crystal & symmetry & case & theory & remark & result \\
\hline
AgAu2Sn & Cmc21 & - & GGA-PBEsol & - & DOS within ~0.4 eV of E$_F$ 0.342 states/eV per atom; highest Γ-point phonon frequency of the simulation cell 153.9 cm-1 \\
cubic URe$_3$O$_{12}$ & Im$\bar{3}$m & - & HSE & - & DOS within ~0.4 eV of E$_F$ 0.294 states/eV per atom \\
L12 TaRh$_3$ & Pm$\bar{3}$m & Sn at the Ta position (SnTa), 1-in-8 replacement & r²SCAN+SOC & - & DOS within ~0.4 eV of E$_F$ 0.605 states/eV per atom \\
Zr10Si7 & P-31m & neutral Zr vacancy (site 1 of 3), 34-atom cell & GGA-PBEsol & - & DOS within ~0.4 eV of E$_F$ 0.609 states/eV per atom \\
tetragonal CaLaY$_2$Ru & P4/mmm & neutral La vacancy (VLa), periodic cell with 30 atoms & GGA-PBEsol & - & DOS within ~0.4 eV of E$_F$ 0.999 states/eV per atom \\
orthorhombic Y$_3$Ir$_2$Pd & Cmmm & - & optB88-vdW & - & DOS within ~0.4 eV of E$_F$ 0.467 states/eV per atom \\
Ba3LaFe2O9 & P-3m1 & neutral La-on-Ba antisite (12-fold site), 30-atom cell & GGA-PBEsol & doubtful: the average over energy may be far from the value at the Fermi level itself, and can even change the other way & DOS within ~0.4 eV of E$_F$ 0.367 states/eV per atom \\
TaSi2 & P3112 & Ge substituting for Ta, 1 in 9 & GGA-PBEsol & doubtful: the average over energy may be far from the value at the Fermi level itself, and can even change the other way & DOS within ~0.4 eV of E$_F$ 0.306 states/eV per atom \\
Pt3Al & P4/mbm & Li substituting for Al, 1 in 8 & GGA-PBEsol & - & DOS within ~0.4 eV of E$_F$ 0.587 states/eV per atom \\
hexagonal YSi$_2$ & P6/mmm & - & HISS & - & DOS within ~0.4 eV of E$_F$ 0.461 states/eV per atom \\
tetragonal Zr$_2$CuAs$_4$ & P$\bar{4}$m2 & neutral antisite Zr on the Cu sublattice (ZrCu), periodic cell with 28 atoms & GGA-PBEsol & - & DOS within ~0.4 eV of E$_F$ 0.330 states/eV per atom \\
monoclinic Ni$_6$AuZn$_5$ & P2/m & - & r²SCAN+rVV10 & - & DOS within ~0.4 eV of E$_F$ 0.423 states/eV per atom \\
gamma-TiAl & P4/mmm & Sc at the Al position (ScAl), 1-in-16 replacement & AM05 & - & DOS within ~0.4 eV of E$_F$ 0.965 states/eV per atom \\
HfZrGa6 & P4/mmm & - & GGA-PBEsol & - & DOS within ~0.4 eV of E$_F$ 0.390 states/eV per atom \\
Hf3CP & Cmcm & - & r²SCAN+SOC & - & DOS within ~0.4 eV of E$_F$ 0.350 states/eV per atom \\
monoclinic InAuAs$_2$ & C2/m & - & r²SCAN & - & DOS within ~0.4 eV of E$_F$ 0.225 states/eV per atom \\
trigonal Mg$_3$Y$_3$Cu$_2$Ga & P31m & - & SOGGA & - & DOS within ~0.4 eV of E$_F$ 0.732 states/eV per atom \\
tetragonal Zr$_2$Nb$_2$Pd & I4/mmm & neutral Zr vacancy (VZr), periodic cell with 25 atoms & HSE & - & DOS within ~0.4 eV of E$_F$ 0.694 states/eV per atom \\
L12 Pt$_3$Ag & - & Li at the Pt position (LiPt), Li doping level: 4.17% & HSE & - & DOS within ~0.4 eV of E$_F$ 0.582 states/eV per atom \\
tetragonal FeRh$_2$Pt & P4/mmm & - & LDA (VWN) & - & DOS within ~0.4 eV of E$_F$ 1.087 states/eV per atom; degree of spin polarisation around E$_F$ 4.24 %; largest on-site spin moment 3.067 μ_B \\
tetragonal YRhPtSi$_2$ & I$\bar{4}$m2 & neutral antisite Rh on the Pt sublattice (RhPt), periodic cell with 25 atoms & GGA-PBEsol & - & DOS within ~0.4 eV of E$_F$ 0.483 states/eV per atom \\
tetragonal RuZnSn$_4$ & I4/mcm & Mn at the Ru position (MnRu), 1-in-4 replacement & r²SCAN & doubtful: the k-mesh, or the interpolation on it, may be too coarse & DOS within ~0.4 eV of E$_F$ 0.180 states/eV per atom \\
rhombohedral Sc$_2$Mn$_3$Al & R$\bar{3}$m & neutral Mn vacancy (VMn), periodic cell with 24 atoms & vdW-DF-C09 & - & DOS within ~0.4 eV of E$_F$ 1.080 states/eV per atom \\
trigonal VHfTaC$_3$ & P3m1 & neutral Hf vacancy ($\mathrm{Vac_{Hf}}$) (site 1 of 2), periodic cell with 48 atoms & rSCAN & - & DOS within ~0.4 eV of E$_F$ 0.276 states/eV per atom \\
cubic Co$_2$FeSi & Fm$\bar{3}$m & Zn at the Co position (ZnCo), 1-in-16 replacement & MGGAC & - & DOS within ~0.4 eV of E$_F$ 0.290 states/eV per atom; degree of spin polarisation around E$_F$ -5.02 %; net spin magnetisation per cell 46.97 μ_B; largest on-site spin moment 3.173 μ_B \\
tetragonal La$_2$AuCu$_2$ & P4/mbm & - & GGA-PBEsol & doubtful: it relaxed to a cell whose proportions differ from the given one's by over 8% & DOS within ~0.4 eV of E$_F$ 0.799 states/eV per atom \\
orthorhombic CoNiB$_2$ & Amm2 & - & optPBE-vdW & - & DOS within ~0.4 eV of E$_F$ 0.499 states/eV per atom; energy relative to the composition-weighted average of CoB and NiB in their Cmcm forms 4.484 meV atom⁻¹ \\
cubic Sc$_4$As$_3$Se & Pm$\bar{3}$m & - & r²SCAN & - & DOS within ~0.4 eV of E$_F$ 0.252 states/eV per atom; Hill shear modulus 62.88 GPa; VRH Young's modulus 153.9 GPa; c$_{11}$ 207.7 GPa; c$_{12}$ 35.26 GPa; c$_{44}$ 50.80 GPa \\
hexagonal Ti$_4$BiN$_2$S & P$\bar{6}$m2 & neutral Ti vacancy (VTi) (site 2 of 2), periodic cell with 32 atoms & MS0 & - & DOS within ~0.4 eV of E$_F$ 0.507 states/eV per atom \\
AuIn2 & Fm-3m & Ir substituting for In, 1 in 16 & r²SCAN & doubtful & DOS within ~0.4 eV of E$_F$ 0.384 states/eV per atom \\
rhombohedral HfZrCrMn$_3$ & R3m & - & TM & doubtful & DOS within ~0.4 eV of E$_F$ 0.865 states/eV per atom; degree of spin polarisation around E$_F$ 18.01 %; largest on-site spin moment 1.357 μ_B \\
tetragonal La$_2$CuZn$_4$Al$_3$ & P$\bar{4}$m2 & - & HSE & - & DOS within ~0.4 eV of E$_F$ 0.395 states/eV per atom \\